Calculated properties

Sr2FeTaO6 [P4/mmm]
functional: r²SCAN
ΔH_f: -2.93 eV per atom

Sn2GeSi [R3m, rhombohedral]
functional: RPBE
ΔH_f: 0.18 eV per atom